Formula, Space group, Method, Result
Co1 Fe4 V5, P4/mmm, DFT (r2SCAN), atomic volume 12.4 A^3/atom
Fe1 Lu1 Rb1 S3, P21/m, hybrid DFT (HSE06), calculated band gap 1.91 eV
Al1 Mo4, I4/m, DFT (r2SCAN), atomic volume 15.4 A^3/atom
Ce1 Cs2 Li2 O4, C2/m, r²SCAN shifted to the HSE06 gap, static refractive index n(0) 1.89; ε_∞ 3.59; optical constant n at 589 nm 1.94; birefringence in the long-wavelength limit 0.084; birefringence (λ = 589 nm) 0.095; V-number 29